a (111) superlattice of perovskite SrTiO3 and CaZrO3 (3 and 1 cation planes in turn, stress-free, space group R3, pseudocubic axes a ≤ b ≤ c) was studied in r²SCAN+rVV10 (remark: this method missed its lab check; the cell is polar, so this may be a frozen ferroelectric's response; omits the quantum motion that keeps real SrTiO3 non-polar), where its soft-mode fraction of the ionic dielectric tensor component ε_ion,cc equals 0.29.